formula & space group & case & method & remark & result \\
\hline
Ni single adatom on graphene, 1.5% biaxial stretch & - & - & DFT-PBEsol & the same calculation in r2SCAN+rVV10 missed its lab check on barriers & hopping diffusion barrier in the easiest direction 0.415 eV \\
non-crystalline In$_{2}$O$_{3}$ & - & O atom (bonded to 4 In; 3.22 Å from the defect) at an O vacancy holding two H (charge +2; as one H on metal and a hydroxyl; the missing O was bonded to 3 In; nearest metals In at 2.2 Å, In at 2.3 Å, In at 2.4 Å, In at 3.2 Å and In at 3.2 Å) & DFT (r2SCAN) & not checked against measurements; a learned potential made the glass; without the cell's charged background, about 0.2 eV higher per unit of positive charge; with the core hole its sign may differ & initial-state O 1s binding-energy shift (relative to its element's mean in the defect-free film) 0.31 eV; initial-state O 1s binding-energy shift (relative to the same atom without the defect) 0.17 eV \\
hydroxylated α-Al2O3(0001), with 15.3 bridging OH per nm² & - & C atom (bonded to H and 2 C; one of 6 alike) of intact adsorbed Mg(EtCp)2, coverage 0.73 per nm² & PBEsol ΔSCF on r2SCAN+rVV10 geometries & not checked against measurements; partly dissociated, with a bond stretched by over 18% & core-level C 1s binding-energy shift (relative to C bonded to H, 2 C and Mg in gaseous Mg(EtCp)2, a mean over 6 such atoms) -2.88 eV \\
amorphous In-Ga oxide (In:Ga = 3:1) & - & O atom (neighbours Ga at 1.88 Å (which has 6 O), In at 2.20 Å (5 O), In at 2.25 Å (6 O), In at 2.26 Å (6 O); 2.52 Å from the defect) at interstitial H (charge -1; as H on metal; nearest metals In at 1.8 Å, In at 1.9 Å, In at 3.0 Å, In at 3.1 Å and In at 3.1 Å) & LAK ΔSCF on r2SCAN geometries & not checked against measurements; a learned potential made the glass; usually not the lowest form at this charge; without the cell's charged background, about 0.2 eV higher per unit of positive charge & core-level O 1s binding-energy shift (relative to its element's mean in the defect-free film) -0.46 eV \\
first intermediate in the aqueous cleavage of the Si-Si bond of SiH2-SiH2 in the ring SiH2(SiH2)5 (a cluster model of amorphous silicon) by F⁻ & - & 3 further explicit waters, etchant at 1 mol/L, associative path; at this point: adduct & B3LYP-D4/C-PCM & - & Si-Si distance (bond to the leaving group) 2.348 Å; Si-F distance (new bond) 1.974 Å; angle between the new bond and the bond to the leaving group 89 degrees \\
tellurium at the coincidence-lattice interface of copper (111) with the (0001) face of β-phase Si$_{3}$N$_{4}$ & - & 1 solute per 0.50 nm², 9:1 surface unit cell match, twist angle 0°, Si$_{3}$N$_{4}$ strain -0.3% and -0.3% & DFT (r2SCAN) & this method missed its lab check; an idealized interface, with no sites tried inside the Si3N4; the conductor would break within itself first; the fracture surfaces are metastable & Rice-Wang change in the work of separation per solute atom (negative if embrittling) (solute on the Cu fracture surface) -2.24 eV; change in the work of separation per area (solute on the Cu fracture surface) -0.72 J/m² \\
one Ca atom on free-standing monolayer 1H-MoS2 with three empty S columns about one ring & - & where it lands, in a periodic sheet of 75 atoms & HSE06+rVV10 on r2SCAN+rVV10 geometries & - & highest filled level relative to the vacuum (on the atom's side) -5.20 eV; lowest empty level relative to the vacuum (on the atom's side) -4.12 eV \\
Si_B next to an adsorbed H atom in freestanding single-layer h-BN & - & - & dielectric-dependent range-separated hybrid r2SCAN & a charge is only barely stable & most stable charge with Fermi level in mid gap 0.00 e; highest stable charge 1 e; lowest stable charge 0.00 e \\
aluminium nitride & - & $\mathrm{Ge_{Al}}$–$\mathrm{V_{N}}$ complex, charge -2, atom: Ge with 3 N at 2.34 to 2.86 Å and 4 Al at 2.36 to 2.89 Å, part of the defect & PBEsol ΔSCF on r2SCAN geometries & such values missed their lab check & core-level Ge 2p binding-energy shift (relative to Ge on Al's site at charge +1) -4.26 eV \\
Hf$_{0.75}$Zr$_{0.25}$O$_{2}$ in the tetragonal P42/nmc structure with Ga replacing 12.5% of the cations, charge-balanced by vacancies on 3.12% of the O sites & - & fully relaxed, single Hf$_{21}$Zr$_{7}$Ga$_{4}$O$_{62}$ SQS & r2SCAN+rVV10 & the tetragonal cell is distorted, and is tetragonal only on average & mean Bader charge of Ga 1.98 e; mean Bader charge of Hf 2.73 e; mean Bader charge of Zr 2.69 e; mean Bader charge of O -1.36 e \\
reactant complex of the gas-phase abstraction Co(Me-amd)2 + OH → Co(CH3NC(CH3)NCH2)(Me-amd) + H2O & - & triplet; Me-amd: N,N'-dimethylacetamidinate & ωB97X-V & - & C-H distance (bond that the reaction breaks) 1.10 Å; C-H Mayer bond order (bond that the reaction breaks) 0.96; O-H distance (bond that the reaction forms) 2.89 Å; O-H Mayer bond order (bond that the reaction forms) 0.00 \\
SiO$_{2}$ (amorphous, surface OH: 4.1 nm⁻²) & - & band of the bend of OH bonded to Hf and Si (the lower in wavenumber of 2 such; one mode per cell) at the reacting site before the step (O)2HfCl2* + H2O → (O)2HfCl(OH)* + HCl (earlier: HfCl4 binds at O-H and loses Cl as HCl, then the grafted group loses Cl as HCl to another O-H), cell area 1.5 nm² & rev-vdW-DF2 & such values missed their lab check in r2SCAN+rVV10; one small patch, and a learned potential made the glass; less sure, as it couples to atoms that were held & harmonic wavenumber 496 cm-1 \\
cubic cadmium(II) telluride & F$\bar{4}$3m & compressive loading in the [100] direction, uniaxial stress state & DFT-PBEsol & past the first instability in r2SCAN & true compressive stress (at 30% compressive strain) 2.82 GPa \\
bare hexagonal La2O3(0001) & - & surface O atom (bonded to 4 La; 0.8 Å below the adsorbate-free surface's top heavy atom) beside intact adsorbed HfCl4, coverage 0.83 per nm² & r2SCAN on r2SCAN+rVV10 geometries & a little less sure, as it converged slowly & Bader charge of O (with the core hole, counting its charge) -0.84 e \\
an S vacancy with added H near the interface of amorphous Al2O3 on monolayer MoS2 & - & 1.5 Å into the monolayer MoS2 from interface 1 & HSE06+D3(BJ) & one site in one model; shallow levels aren't counted; the passivant doesn't stay bonded at the defect; its depth differs with its charge & stable charge with the Fermi level at the VBM of monolayer MoS2 1 e; stable charge with the Fermi level at the CBM of monolayer MoS2 -1 e \\
SiO2 on Si0.5Ge0.5(001) strained to Si & - & Si dangling bond (backed by two Si and one Ge, a centre of the Pb family) with added H near the interface, 0.9 Å into the Si0.5Ge0.5 from interface 1 & DFT (r2SCAN) & one site in one model; a lower structure may be missing; the same calculation in HSE06 missed its lab check & passivation reaction energy (negative if exothermic) exchanging atoms with H2 molecules (Fermi level at mid-gap of Si0.5Ge0.5) -0.98 eV \\
bare, unpassivated (001) surface of the monoclinic polymorph of HfO$_{2}$ & - & surface Hf atom (bonded to 5 O and H; 0.8 Å below the adsorbate-free surface's top heavy atom; one of 2 alike) beside reacted trisilylamine (split into H8NSi3 (on Hf and O) and H (on Hf)), θ = 0.95 nm⁻² & PBEsol ΔSCF on r2SCAN+rVV10 geometries & its lab check passed, but had no case like this; the surface is metastable, as it has a lower form; its calibration, in a metal, may not carry over; other products may be lower; less sure for a transition metal in a compound & core-level Hf 4f7/2 binding energy (from the vacuum level of the adsorbate-free surface, calibrated to one measured line) 21.76 eV \\
reaction Al(CH3CH(CH2)CH3)3I* + Cu* → Al(CH3CH(CH2)CH3)2I* + Cu(CH3CH(CH2)CH3)* on Al/Cu-terminated θ-CuAl2(101) & - & - & r2SCAN+rVV10//rev-vdW-DF2 & the same calculation in rev-vdW-DF2 missed its lab check & activation barrier from the separately adsorbed reactants 0.81 eV \\
β-Si3N4(0001) with 6.0 NH2 and 6.0 NH per nm² & - & etch step (*N)2(*NH)Si(NH2) + HF(g) + H2O(g) → (*N)2(*NH)SiF + H2O(g) + NH3(g) (HF replacing NH2, with H2O as the proton's relay), 1.50 nm² cell & r2SCAN+rVV10 & - & zero-point correction to the activation barrier (from the adsorbed state) 0.07 eV; zero-point correction to the transition-state energy (relative to the separated reactants) 0.23 eV; zero-point correction to the co-adsorption energy of both molecules before reaction 0.16 eV; zero-point correction to the reaction energy (from the separated reactants to the separated products) 0.03 eV \\
gaseous InH(NEtMe) & - & name: (ethylmethylamido)hydridoindium & binary-encounter-Bethe (BEB) theory on G0W0 levels//ωB97X-D3(BJ) & this method missed its lab check & peak total electron-impact ionization cross section 16.9 Å² \\
ZrN & Fm-3m & randomly placed F atoms on N sites, 2.9 per 100 lattice sites, or 6% of the N sites & DFT-PBEsol & - & density 7.35 g/cm³; volume change from the perfect crystal with as many sites (uncertain by 0.5 points or more) 0.9 % \\
gas-phase reaction SiCl$_{2}$(CH$_{3}$)$_{2}$ + HCl → SiCl$_{3}$CH$_{3}$ + CH$_{4}$ & - & - & transition-state theory with Eckart tunneling on CCSD(T)//ωB97X-D3(BJ) & the same calculation in ωB97M-V missed its lab check on rates & log10 of the rate constant in cm³ molecule⁻¹ s⁻¹ (100 °C, high-pressure limit) -41.3; log10 of the rate constant in cm³ molecule⁻¹ s⁻¹ (200 °C, high-pressure limit) -35.4; log10 of the rate constant in cm³ molecule⁻¹ s⁻¹ (300 °C, high-pressure limit) -31.5; log10 of the rate constant in cm³ molecule⁻¹ s⁻¹ (400 °C, high-pressure limit) -28.8 \\
bare Co(0001) & - & surface Co atom (bonded to 9 Co, and to 2 C and Mo of the adsorbate; 0.3 Å above the adsorbate-free surface's top heavy atom) beside intact adsorbed Mo(C6H6)2, coverage 1.19 per nm² & RPBE ΔSCF on r2SCAN+rVV10 geometries & its lab check passed, but had no case like this; partly dissociated, with a bond stretched by over 18%; its calibration, in a metal, may not carry over; about the mean of a spin-split line & core-level Co 2p3/2 binding energy (from the Fermi level, calibrated to one measured line) 778.17 eV \\
rutile germanium(IV) oxide & - & $\mathrm{Hg_{Ge}}$, total spin moment of 1 μB in the -1 charge state and 0 μB in the -2 charge state & hybrid DFT (HSE06) & - & transition level above valence band (-1/-2) 2.41 eV; transition level below conduction band (-1/-2) 1.36 eV \\